With r²SCAN+rVV10, we obtain for trimethylindium adsorbed on amorphous SiO₂ surface bearing 4.1 OH groups per nm² (1.45 nm² supercell) (remark: not checked against measurements; one patch of a glass that a learned potential made; the slab has a lower form) an E_ads of the molecule (negative = bound) of -0.85 eV.